reaction HF + GeH(OH)₂(SiH₃) → H₂ + GeF(OH)₂(SiH₃) in aqueous solution, undissociated solutes at 1 mol L⁻¹ in pure water, no explicit solvent molecules; LC-ωPBE-D3(BJ)/SMD//B3LYP-D4 (remark: checked against only a few measurements; the continuum hydrates HF too weakly); ΔG_rxn at 25 °C: -51.3 kJ/mol
isolated Ni adatom on Mo(110), no chemical reaction with the support; r²SCAN+rVV10 (remark: this method missed its lab check); single-atom adsorption strength relative to the gas-phase atom (higher = more strongly bound): 4.48 eV
iodine adatom on Si-terminated PtSi(011) (axes chosen so that b < a < c); detailed balance with unit sticking on r²SCAN+rVV10//rev-vdW-DF2 (remark: the same calculation in rev-vdW-DF2 missed its lab check on binding energies); log10 of the rate constant for desorption in s⁻¹ at 200 °C: -16.3; log10 of the rate constant for desorption in s⁻¹ at 300 °C: -11.0; log10 of the rate constant for desorption in s⁻¹ at 400 °C: -7.3
the reactant complex of the gas-phase reaction HfI4 + cyclo[NHSiH2NHSiH2] → Hf(cyclo[NSiH2NHSiH2])I3 + HI, singlet; second reactant: a molecular model of a silazane ring of two Si; surface modeled: silicon nitride; ωB97X-D3(BJ); sum of Hirshfeld charges on the atoms of the first reactant: -0.12 e
amorphous 1:2:1 indium-gallium-zinc oxide, O atom (neighbours Zn at 1.92 Å (which has 4 O), Ga at 1.95 Å (5 O), In at 2.19 Å (5 O), In at 2.22 Å (6 O)), pristine structure from quench run 3, 1 eV line broadening, absolute energy scale set by the measured peak of ZnO; r²SCAN with a full core hole (remark: not checked against measurements; a learned potential made the glass); σ_peak (O K-edge absorption, 1st of 2 peaks): 1.08 Mb; peak absorption cross section at the oxygen K edge (2nd peak out of 2): 0.88 Mb
originally bare rutile-type SnO₂(110) slab with 7.0 O nm⁻² removed and 2 Cl added in place of each, in-plane supercell area: 1.29 nm2; HSE06//r²SCAN+rVV10 (remark: a rebuilt layer, which a real surface needn't reach; sensitive to the slab's thickness); valence band maximum of the slab's upper half relative to vacuum: -7.78 eV; CBM of the slab's upper half vs. vacuum: -5.96 eV
aqueous Si-O scission with OH⁻ as the etching species (Si(OH)₂F-OSiH₃ cluster for SiO₂), no further explicit waters, etchant at 1 mol/L, associative path; DLPNO-CCSD(T)/CBS//B3LYP-D4 plus ωB97M-V/SMD solvation (remark: this method missed its lab check; with so few waters the separated reactants lie too high, so the etchant seems too reactive); effective activation Gibbs energy at 25 °C (maximum rise above the lowest preceding minimum, reactants included): 57.5 kJ/mol; log10 of the per-bond transition state theory rate in s⁻¹ at 25 °C in 1 M etchant: 2.7
Cu [Fm-3m], free-standing 0.76 nm thick (110) film, 6 atomic layers, 300 K, current along [1-10]; PBEsol on rescaled r²SCAN geometries (remark: not checked against measurements); width-normalised ballistic conductance for a chemical potential shift of -0.2 eV: 12.4 G₀/nm; width-normalised ballistic conductance for a chemical potential shift of -0.1 eV: 12.8 G₀/nm; width-normalised ballistic conductance for a chemical potential shift of +0.1 eV: 13.3 G₀/nm; width-normalised ballistic conductance for a chemical potential shift of +0.2 eV: 12.7 G₀/nm